First-principles data

Task: estimate the r2SCAN ΔSCF on r2SCAN+rVV10 geometries result for a Si atom (bonded to 3 C and Cl) of intact adsorbed SiMe3Cl on NiSi(010) (clean surface, Pnma indexing, b = shortest axis) (adsorbate coverage of 0.89 per nm²) (remark: its lab check passed, but had no case like this; the thin slab distorts; the surface is metastable, as it has a lower form; at best metastable, as a reacted form is lower).
Answer: Si 2p3/2 core-level shift excluding final-state screening, relative to the same line of the substrate 0.20 eV

Q: What does transition-state theory on ωB97M-V//r2SCAN+rVV10 give for (cyclopentadienyl)indium adsorbed on amorphous SiO2 with 4.1 OH per nm² (1.45 nm² cell) (remark: not checked against measurements; one patch of a glass that a learned potential made; the reference surface relaxed to a lower form; the slab has a lower form)?
A: The Arrhenius desorption activation energy of the intact molecule at 250 °C is 0.78 eV, the 150 °C rate constant for desorption as the intact molecule, as log10(k/s⁻¹) is 6.7, the 250 °C rate constant for desorption as the intact molecule, as log10(k/s⁻¹) is 8.5, the 350 °C rate constant for desorption as the intact molecule, as log10(k/s⁻¹) is 9.7 and the 450 °C rate constant for desorption as the intact molecule, as log10(k/s⁻¹) is 10.5.

Task: estimate the LAK on r2SCAN geometries result for a Zn atom (bonded to 4 O; 2.91 Å from the defect) at an O vacancy (charge 0; the missing O was bonded to 1 In, 1 Ga and 2 Zn; nearest metals Zn at 1.8 Å, Ga at 2.1 Å, In at 2.5 Å, Zn at 2.6 Å and Zn at 2.9 Å) in a-In–Ga–Zn–O with cation ratio In:Ga:Zn = 1:1:2 (remark: such values missed their lab check; a learned potential made the glass).
Answer: C_Q(⁶⁷Zn) 24.4 MHz

Q: What does CCSD(T)//PBE0-D3(BJ) give for the gas-phase reaction TiCp(OMe)3 → TiCpH(OMe)2 + HCHO (remark: not checked against measurements)?
A: The molar enthalpy of reaction, Δ_rH_m, at 298 K is 205.1 kJ/mol.

Q: What does rev-vdW-DF2 give for Al(C4H10O)Cl3 in the solid state (where C4H10O has the SMILES string CCOCC) (crystalline molecular solid, P21/c symmetry, primitive-cell Z = 4) (remark: this method missed its lab check on differences between like compounds; probably too high, as the crystal has no thermal expansion or disorder)?
A: The Δ_subS at 298 K and 1 bar is 201 J/(mol K).

Task: estimate the r2SCAN+rVV10 result for AlCl3 on bare C-type (bixbyite) In2O3(111) (adsorbed without dissociation, 0.56/nm²).
Answer: deformation energy of the surface 0.46 eV, adsorbate deformation energy 1.00 eV, adsorbate-surface interaction energy E_int at the adsorbed geometry -4.81 eV, non-local dispersion part of the adsorption energy -0.38 eV, zero-point energy change upon adsorption (ΔZPE) 0.03 eV and highest harmonic ν̃ of the adsorbate 749 cm⁻¹

Q: What does HSE06 on r2SCAN+rVV10 geometries give for ZnO (wurtzite), Li content 4.17% and In content 4.17% of cation sites (stress-free, single Zn44Li2In2O48 special quasirandom structure, collective polarization reversal through the hexagonal-BN-like intermediate) (remark: not checked against measurements)?
A: The polarisation switching barrier is 110.3 meV per formula unit.

Q: What does CCSD(T)//PBE0-D3(BJ) give for the gas-phase reaction TiCl(OMe)3 → TiCl(OMe)2 + OMe (remark: not checked against measurements)?
A: The BDE_298 is 400.7 kJ/mol.

Q: What does r2SCAN give for Cu segregant at the Σ11 (113)[1-10] STGB in fcc Rh (areal solute density 1/0.84 nm⁻²) (remark: this method missed its lab check)?
A: The minimum segregation energy over all sites, relative to a substitutional site in bulk Rh (negative if bound) is -0.13 eV.

Task: estimate the optB88-vdW//rev-vdW-DF2 result for CHOH/Mo5Si3(110) (Si-terminated) (remark: the same calculation in rev-vdW-DF2 missed its lab check).
Answer: energy of formation from CH4(g), H2O(g) and H2(g) 1.39 eV

Task: estimate the HISS result for the •Si≡Si3 defect near the Al2O3/Si(001) interface (0.9 Å beneath the top (001) surface of Si in contact with Al2O3, interface 1) (remark: one site in one model; the same calculation in HSE06 failed its lab check).
Answer: thermodynamic charge-state transition energy (+1/0) from the top of the silicon valence band 0.17 eV and thermodynamic charge-state transition energy (0/-1) from the top of the silicon valence band 0.87 eV

Q: What does ωB97M-V//ωB97X-D3(BJ) give for the gas-phase dissociative ionization e⁻ + AsClBr2 → AsClBr + Br⁺ + 2 e⁻ (remark: not checked against measurements)?
A: The thermochemical threshold E_th(0 K) is 14.17 eV.